formula  space group  functional  formation energy [eV per atom]
C4H4Li2O6  #20  r2SCAN+rVV10  -1.17
La4PtN2  #63  r²SCAN  -1.19
MgNiRh2  #119  r²SCAN  -0.14
YWO4Cl  #12  r²SCAN  -2.84
Sc3Zn4Ge4  #12  r²SCAN  -0.42
C12H13NO3RuSi  #2  r2SCAN+rVV10  -0.21
Na2SrAl4Si4O16  Iba2  r²SCAN  -3.12
LiTi2O4  P2/m  r2SCAN+U  -3.07
La12Ni6Au  #204  r²SCAN  -0.29
Y3AgAl  #63  r²SCAN  -0.29
Sr3Ag2Zn2  #12  r²SCAN  -0.25
TaNiRhGa  #119  r²SCAN  -0.49
Ca2LaYS4  #10  r²SCAN  -2.35
C18H18GeSn  #2  r2SCAN+rVV10  0.07
HfZr2NbN4  #10  r²SCAN  -1.73
Cu2ZrSe3  #12  r²SCAN  -0.89
FrFe2Se3  #63  r2SCAN+rVV10  -0.80
Sc6AgZn5  #65  r²SCAN  -0.38
Cu3Co3Te2O16  P1  r2SCAN+U  -0.84
CoPtSn4  #123  r²SCAN  -0.20
CrVSe3  P21/m  r²SCAN  -0.91
BaSr3Cu8(BO3)8  #16  r2SCAN+U  -2.18
CsCd2InBr8  P-1  r2SCAN+rVV10  -1.18
Ti6Co2Pd  #71  r²SCAN  -0.23